* Au (Fm3̄m, No. 225), Cl–vacancy complex, Cl in 12-fold Au coordination: r²SCAN Cl LVM energy (lowest of 3 modes, fixed host) 17 meV, ħω_2 of Cl in the frozen host (ω1 ≤ ω2 ≤ ω3) 17 meV, ħω_max of the three Cl modes (fixed host) 17 meV
* MoN (Pnma, No. 62), interstitial Cl diffusion, resting state Cl_N plus kicked-out N, rate-limiting saddle of three-dimensional migration, CN = 4 Mo + 5 N, off-lattice host Mo and N: r²SCAN lower vibrational energy ħω of Cl perpendicular to the migration path (host atoms fixed) 42 meV, upper local-mode energy ħω_⊥ of chlorine transverse to the path (frozen host) 56 meV
* W (Pm3̄n, No. 223), Cl–vacancy complex, energetically most favorable W site, Cl adjacent to 8 W: r²SCAN Cl LVM energy (lowest of 3 modes, fixed host) 22 meV, ħω_2 of Cl in the frozen host (ω1 ≤ ω2 ≤ ω3) 32 meV, ħω_max of the three Cl modes (fixed host) 34 meV